r²SCAN+rVV10 run on OH- and H-passivated Si(100)-2×1 with one of each per dimer, lined up on opposite sides of the dimer row, reaction O-H* + O-SiH2(NEt2)* → (O)2SiH2* + HNEt2 (later ligand exchange; following O-H* + SiH2(NEt2)2 → O-SiH2(NEt2)* + HNEt2; the grafted Si is bonded to one O of the surface), 1.18 nm² cell (remark: may be largely strain) finished: zero-point vibrational energy correction to the reaction energy with the products separated = 0.02 eV
r²SCAN+rVV10 run on Si(001)-(2×1) with no spectator adsorbates around the reaction site, reaction I* + H* → HI(g) (recombinative desorption) at facing atoms of two dimer rows (Ge-I and Ge-H), 2.36 nm² cell (remark: a state with two lone dangling bonds may have a lower, spin-polarized form) finished: ZPE(separated products) − ZPE(initial state) = -0.09 eV
r²SCAN+rVV10 run on a-SnO2, reaction Sn-O + CH3OH → Sn-OCH3 + H-O of one molecule with one Sn-O bond, at one 1.92 Å bond picked for a low transition state, with the attacked Sn bonded to 6 O, and the leaving O to 2 Sn at an angle of 140° to the bond (remark: a learned potential made the glass; other bonds change too; the attacked bond doesn't fully break) finished: zero-point energy correction to the reaction energy (relative to the free gas and the empty glass) = 0.15 eV
r²SCAN+rVV10 run on chlorinated monoclinic HfO2(-111), with 9.2 Cl per nm², ligand transfer Cl* + Si(CH3)3(NMe2) → NMe2* + SiCl(CH3)3, which hands NMe2 to a top Hf atom (originally bonded to 4 O and 3 Cl), 1.31 nm² cell (remark: a far lower form of the product probably exists; includes the strain of a crowded layer; the product has a lower form) finished: reaction ZPE change, ΔZPE_rxn (separated products minus separated reactants) = -0.01 eV
r²SCAN+rVV10 run on β-ZrF4 (100) facet, ligand transfer F* + Al(CH3)3 → CH3* + AlF(CH3)2, which hands CH3 to a top Zr atom (originally bonded to 6 F; already with 1 CH3 in place of as many F), 1.54 nm² cell (remark: the product has a lower form) finished: reaction ZPE change, ΔZPE_rxn (separated products minus separated reactants) = -0.02 eV
r²SCAN+rVV10 run on β-phase Si3N4(0001) at coverages of 6.0 NH2 nm⁻² and 6.0 NH nm⁻², reaction N-GaMe2* + NH3 + NH3 → N-GaMe(NH2)* + CH4 + NH3 (co-reactant's ligand exchange; following N-H* + GaMe3 → N-GaMe2* + CH4; the grafted Ga is bonded to one N and one NH2 of the surface), 1.50 nm² cell (remark: other bonds change too) finished: ΔZPVE from isolated reactants to isolated products = -0.04 eV